Calculated properties

At the a mean-field microkinetic model on rev-vdW-DF2 (worse than guessing on published processes) level, thermal atomic layer deposition of Mo on Mo(110) from MoI4 and N2H4, with MoI4 dosed first (doses: 10 Pa for 2 s then 100 Pa for 10 s, with 5 s purges) (remark: this model missed its lab check; saturation is unsure, as dense layers rebuild the surface; by-products leave only because the model's crowding weakens their binding; unlimited, CVD-like growth from an endless supply of gas, with solid MoN favoured; the outcome rests on a by-product's vapour pressure, which is very unsure) shows a net Mo growth per cycle at 400 °C of 85 atoms/nm².